Crystal & Space group & Case & Method & Remark & Result \\
\hline
MgCd3Zn2O6 & Cm & neutral H interstitial, 24-atom cell & HSE06 & - & computed largest spacing between adjacent energy levels near the Fermi level 1.253 eV; computed electronic gap between occupied and empty levels 0.000 eV \\
gamma-molybdenum monocarbide & P-6m2 & Hf on the Mo site, substituted fraction x = 1/18 & r²SCAN & doubtful & substitutional energy 0.48 eV \\
AlBN2 & P3m1 & - & GGA-PBEsol & - & V/N 8.2 Å³/atom \\
BiPr2O2 & I4/mmm & (100) face, thickness t = 5.9 Å & GGA-PBEsol & - & average nearest-neighbor distance 2.395 Å; slab thickness d between the centres of the outermost atoms 3.999 Å; smallest interatomic separation 2.190 Å \\
BiY2Te & R-3m & S on the Te site, substituted fraction x = 1/7 & GGA-PBEsol & - & DOS within ~0.4 eV of EF 0.382 states/eV per atom \\
Cu3Al5Pt4Ta2Ti2 & Fmm2 & - & GGA-PBEsol & - & V/N 14.6 Å³/atom \\
TaHf4N4 & I4/m & - & r2SCAN+SOC & - & formation enthalpy -1.63 eV atom⁻¹ \\
In2ZnLa3 & P-3m1 & - & r2SCAN+D3(BJ)+SOC & doubtful: it includes the strain energy of another functional's geometry & formation enthalpy -0.52 eV atom⁻¹ \\
WMo3S2Te6 & Pm & - & r2SCAN+D3(BJ) & - & DOS within ~0.4 eV of EF 0.301 states/eV per atom \\
PdIrHfSc & F-43m & (110) face, thickness t = 11.5 Å & vdW-DF-C09 & doubtful: it includes the strain energy of another functional's geometry & surface energy 1.89 J/m2 \\
Bi2La4AsN2 & C2/m & - & PET-OMat-S (machine-learned potential) & - & formation enthalpy -1.21 eV atom⁻¹ \\
Y3Ca & P63/mmc & Hf on the Ca site, substituted fraction x = 1/6 & vdW-DF2 & - & DOS within ~0.4 eV of EF 1.735 states/eV per atom \\
wurtzite cadmium(II) telluride & - & Ge on the Te site, substituted fraction x = 1/18 & GGA-PBEsol & - & substitutional energy 2.80 eV \\
HfZrCuSi4 & Cmcm & - & GGA-PBEsol & - & lowest optical-branch frequency at the BZ center (negative for an imaginary mode) 76.75 cm-1 \\
InPtCoHf & R3m & neutral Hf antisite on the Co site, 32-site supercell, all Δμ = 0 relative to the elemental phases & GGA-PBEsol & - & formation enthalpy 1.49 eV \\
SrZrN2 & Imma & - & MACE-MPA-0 (machine-learned potential) & - & formation enthalpy -1.12 eV atom⁻¹ \\